DFT results

formula; symmetry; case; theory; remark; result
Li2Te; Pnma; Sb on Te's site; r²SCAN+rVV10, against HSE06's band edges; -; "position of the defect's donor level below E_CBM 2.53 eV; dopant acceptor level above the VBM 0.83 eV; ionisation energy of the defect's deepest level with respect to the closer band edge 0.83 eV"
cubic magnesium gallium selenide (Mg4Ga6Se13); I-43m; -; r²SCAN+rVV10; -; "minimum energy separation to the next conduction band for states near the CBM 1.35 eV; electron effective mass in the lightest direction 0.20 m0; effective electron mass mn* in the direction of largest mass 0.20 m0; absolute CBM offset between spin channels 0.00 eV; splitting between the lowest and next conduction bands at the conduction band minimum 1.47 eV; closest approach in energy of the top valence band to the next lower band around the VBM 0.00 eV"
tetragonal palladium beryllium phosphide (Pd5Be4P); P4/mmm; -; DFT-PBEsol; -; volume 12 Å³/atom
monoclinic Ba4V2O8Te; Cc; -; DFT-r2SCAN; -; bulk elastic modulus 43 GPa
LiAg3W2O8; Pnnm; -; r²SCAN+U; -; volume 13 Å³/atom
Sr29Sm2O32; I4/mmm; -; DFT-r2SCAN; -; volumetric mass density 5.11 g/cc
CeTh3O8; Pm-3m; -; DFT-r2SCAN; -; bulk elastic modulus 196 GPa
Ru2Pt; R-3m; -; DFT-r2SCAN; -; volume 14 Å³/atom
hexagonal zinc beryllium telluride (ZnBe2Te3); P6_1; Te-site Sb; r²SCAN+rVV10, against HSE06's band edges; -; "EA − EV 0.62 eV; ionisation energy of the defect's deepest level with respect to the closer band edge 0.62 eV; E_peak of the acceptor emission 1.95 eV; classical carrier capture barrier ΔEb 4.48 eV"
orthorhombic barium copper oxide (BaCu2O4); Imma; -; r²SCAN+U; -; "volumetric mass density 4.97 g/cc; formation energy with respect to competing phases 44 meV/atom"
orthorhombic calcium lutetium aluminum oxide (CaLuAlO4); Pnma; -; DFT-HSE06; -; "calculated minimum direct band gap 5.68 eV; volumetric mass density 5.26 g/cc; formation energy with respect to competing phases 20 meV/atom"
rhombohedral Y2Co3Ga intermetallic; R-3m; (0001) facet; RPBE; -; DFT (RPBE) adsorption energy for N* -1.54 eV
tetragonal terbium molybdenum silicide (TbMoSi); P4/nmm; -; DFT-r2SCAN; "4f moments left out; the magnetic order is undecided"; "maximum atomic magnetic moment μ_max 0.13 μB; spontaneous magnetization 0.08 T; abs(P(EF)) 44 %"
monoclinic ordered Hf0.5Zr0.5Se2; P2/m; -; r²SCAN+rVV10; -; "rigidity modulus 24 GPa; tensile modulus 59 GPa"
tetragonal calcium tantalum oxide (Ca4TaO4); P4/nmm; -; DFT-r2SCAN; -; formation energy from the elements -2.8 eV per atom
TiSn5O12; P2/c; -; r²SCAN+rVV10; -; "volumetric mass density 6.68 g/cc; formation energy with respect to competing phases 21 meV/atom; cohesive energy Ec 5.30 eV per atom"
Ag16PbMg7Ge8Se32; P-4; -; DFT-HSE06; -; "calculated electronic band gap Eg with SOC included 1.17 eV; volumetric mass density 5.11 g/cc; formation energy with respect to competing phases 4 meV/atom"
tetragonal rhodium platinum germanide (RhPtGe4); P4/mmm; (1 0 2) facet; DFT-r2SCAN; -; E_surf 0.9 J/m²
orthorhombic yttrium tungsten boride (YWB4); Cmmm; -; r²SCAN+rVV10; -; total magnetic moment per atom 0.0 μ_B/atom
monoclinic SbO(PO4); C2/c; -; r²SCAN+rVV10; -; "rigidity modulus 51 GPa; tensile modulus 131 GPa"
cubic Y4Ir3 intermetallic; I-43d; -; DFT-r2SCAN; -; "volumetric mass density 9.87 g/cc; formation energy with respect to competing phases 84 meV/atom; cohesive energy Ec 6.18 eV per atom; total density of states (TDOS) at EF 0.46 per eV per atom"
Au17Al18S36Br; P-6m2; -; B3LYP; -; calculated band gap Eg 3.2 eV
CaZn3Al2Ta2O12; Pn-3; -; DFT-r2SCAN; -; "volumetric mass density 6.87 g/cc; formation energy with respect to competing phases 88 meV/atom; cohesive energy Ec 5.90 eV per atom"
trigonal rhenium boride (ReB); P-3m1; -; DFT-r2SCAN; -; volume 10 Å³/atom